According to r2SCAN, NiPd₆In in #123 has a number of electrons in occupied 5p states per In atom of 2.0 and an occupied In 5p band center relative to the Fermi level of -3.73 eV.